r2SCAN+rVV10 gives CsBiSnCl6 (P312) (remark: has imaginary modes; without LO-TO splitting) a highest zone-center phonon of 246 cm⁻¹. r2SCAN predicts that triclinic aluminum vanadate (P-1) has a static dielectric constant of 8.7. HSE06+SOC gives conduction electrons in monoclinic Cu2TiS3 (C2/m) a Seebeck coefficient at 900 K (doping 1e+18 per cm³) of -435 μV/K, a Seebeck coefficient at 900 K (doping 1e+19 per cm³) of -478 μV/K, a Seebeck coefficient at 900 K (doping 1e+20 per cm³) of -284 μV/K and a Seebeck coefficient at 900 K (doping 1e+21 per cm³) of -90 μV/K. HSE06+SOC gives p-type transport in monoclinic Sr4Ti5Si4O22 (C2/m) (remark: The holes are so heavy that they may hop rather than move in bands, which the calculation assumes) a Seebeck coefficient at 900 K (doping 1e+18 per cm³) of 766 μV/K, a Seebeck coefficient at 900 K (doping 1e+19 per cm³) of 568 μV/K, a Seebeck coefficient at 900 K (doping 1e+20 per cm³) of 369 μV/K and a Seebeck coefficient at 900 K (doping 1e+21 per cm³) of 173 μV/K.